| formula | space group | functional | shear modulus G [GPa] | elastic modulus (E) [GPa] | Poisson's ratio ν | volumetric mass density [g cm⁻³] | hydrostatic bulk modulus [GPa] | universal anisotropic index |
|---|---|---|---|---|---|---|---|---|
| Sc₄HfN₄ | I4/m | r2SCAN | 127 | 308 | 0.21 | 5.97 | 179 | 0.03 |
| Li2SrNb2O7 | I4/mmm | r2SCAN | 74.5 | 184 | 0.23 | 4.70 | 92.1 | 1.4 |
| AgSbTeSe | P4/mmm | r2SCAN+rVV10 | 23.5 | 63.1 | 0.34 | 7.13 | 66.3 | 1.9 |
| Ca₂TiTaO₆ | P2₁/m | r2SCAN+U | 91.1 | 232 | 0.27 | 5.64 | 169 | 0.19 |